Y4Rh3Pd (P4/mmm) | rMS-RPBEl | atomic volume: 20.5 Å^3/atom
AuPt$_2$ (Fmmm, orthorhombic) | MACE-MPA-0 (machine-learned potential) | atomic volume: 16.5 Å^3/atom